Calculated properties

We ran r2SCAN+rVV10 on ilmenite-type NbNaO3 and found that its bulk modulus B0 is 92 GPa. As measured, NbNaO3 (Pbcm) has a bulk modulus of 157.5 GPa (298 K). When Zn3Mg3Y2 (space group R3m, #160) is calculated with r2SCAN meta-GGA, the bulk modulus B0 is 58 GPa. When RuTcCrSc (space group F-43m, #216) (nonmagnetic calculation) is calculated with r2SCAN meta-GGA, the bulk modulus B0 is 215 GPa. When Cu2S (space group Cmcm, #63) is calculated with r2SCAN meta-GGA, the bulk modulus B0 is 58 GPa. We ran r2SCAN+rVV10 on TaO2Cl (space group Cmmm) and found that its bulk modulus B0 is 49 GPa. We ran r2SCAN+rVV10 on CaP4O11 (space group P2_1/c, #14) and found that its bulk modulus B0 is 32 GPa. When NiCoU (space group Cmcm, #63) is calculated with r2SCAN meta-GGA, the bulk modulus B0 is 140 GPa. We ran r2SCAN meta-GGA on CsMn2Au4Zn2 (space group C2/m) and found that its bulk modulus B0 is 65 GPa. We ran r2SCAN meta-GGA on Be4AlPS4 (space group I-4) and found that its bulk modulus B0 is 90 GPa. When GaAuMg (space group P-62m, #189) is calculated with DFT (PBE), the bulk modulus B0 is 73 GPa. We ran r2SCAN+rVV10 on Ba(OH)2·H2O (space group Pmc2_1, #26) and found that its bulk modulus B0 is 45 GPa. We ran r2SCAN meta-GGA on Ti3InN (space group Pm-3m) and found that its bulk modulus B0 is 154 GPa. We ran r2SCAN meta-GGA on GdSc4N5 (space group C2/m) and found that its bulk modulus B0 is 194 GPa. When AlLiF4 (space group P2_1/c, #14) is calculated with r2SCAN meta-GGA, the bulk modulus B0 is 75 GPa. We ran r2SCAN+rVV10 on KAuBr2 (space group P21/c) and found that its bulk modulus B0 is 15 GPa. When Cu2NaRbO4 (space group Pmmn, #59) is calculated with r2SCAN+rVV10, the bulk modulus B0 is 45 GPa. When GdO (space group Fm-3m) is calculated with DFT (PBE), the bulk modulus B0 is 132 GPa. When NiUF6 (space group R-3) is calculated with r2SCAN+rVV10, the bulk modulus B0 is 32 GPa. We ran DFT (PBE) on cubic ZrBaO3 (space group Pm-3m, #221) and found that its bulk modulus B0 is 150 GPa. We ran r2SCAN meta-GGA on Hg2NiMn2 (space group I4/mmm, #139) and found that its bulk modulus B0 is 87 GPa. We ran r2SCAN meta-GGA on WLa2N2 (space group P4/nmm, #129) and found that its bulk modulus B0 is 143 GPa. We ran r2SCAN meta-GGA on BeOs2V (space group Fm-3m, #225) and found that its bulk modulus B0 is 301 GPa. When AlCuGeSe4 (space group I-4, #82) is calculated with r2SCAN+rVV10, the bulk modulus B0 is 46 GPa. We ran r2SCAN meta-GGA on Rh11Gd2H7 (space group P4/mmm, #123) and found that its bulk modulus B0 is 166 GPa. We ran r2SCAN+rVV10 on B9O13Cl (space group P2_1, #4) and found that its bulk modulus B0 is 53 GPa. When L12 NbZn3 (space group Pm-3m) is calculated with r2SCAN meta-GGA, the bulk modulus B0 is 137 GPa. We ran r2SCAN meta-GGA on Ni2Sm4CaB6 (space group R-3m, #166) and found that its bulk modulus B0 is 80 GPa. When Ba2P2Se6 (space group P2_1/c, #14) is calculated with r2SCAN+rVV10, the bulk modulus B0 is 29 GPa. We ran r2SCAN meta-GGA on wurtzite-derived BeCN2 and found that its bulk modulus B0 is 327 GPa. We ran r2SCAN meta-GGA on L21 AlNbRu2 and found that its bulk modulus B0 is 248 GPa. We ran DFT (PBE) on Sn2Nb5Zr (space group P-4m2, #115) and found that its bulk modulus B0 is 150 GPa. We ran r2SCAN meta-GGA on NbBeB (space group P63/mmc) and found that its bulk modulus B0 is 235 GPa.